Calculated properties

KMgAlF6 (Imma, no. 74); r²SCAN+rVV10; energy of formation -3.74 eV/atom
SrPtCl6 (R-3m, no. 166); HSE06; computed least direct gap 2.85 eV
BaSr2Br5Cl (Amm2); r2SCAN; computed band gap 4.43 eV
SnIr2Te4 (Fd-3m); r²SCAN+rVV10; density 8.65 g/cm³; cohesive energy 4.25 eV/atom; states at Fermi level 0.484 per eV per atom